First-principles data

PBEsol predicts that NaYRuH6 (space group F-43m, No. 216) (remark: without LO-TO splitting) has a highest Γ-point phonon frequency of 1850 cm^-1.
r²SCAN predicts that GaAl2N3 (space group P6_3mc, No. 186) has a lowest optical phonon frequency at Γ (imaginary shown as negative) of 92.79 cm^-1, a mean κ_lat (T = 300 K) of 162.6 W/m-K, a κ_L perpendicular to c at room temperature of 195.2 W/m-K, a c-axis lattice thermal conductivity at room temperature of 97.56 W/m-K and a mean κ_lat of the monoisotopic crystal at room temperature of 170.7 W/m-K.